r²SCAN+rVV10 run on amorphous 75SiO2–13.1B2O3–11.9Al2O3 (mol%) (remark: a learned potential made the glass) finished: material density = 2.216 g/cm³, elastic modulus (E) = 61.3 GPa, cation coordination number (mean) = 3.82, mean nearest-neighbour bond distance = 1.602 Å, formation energy relative to the pure elements = -2.89 eV atom⁻¹
DFT (r2SCAN) run on W63Cu37 metallic glass (remark: a learned potential made the glass) finished: material density = 15.76 g/cm³, mean coordination number (MCN) = 12.5, mean nearest-neighbour bond distance = 2.758 Å, formation energy relative to the pure elements = 0.429 eV atom⁻¹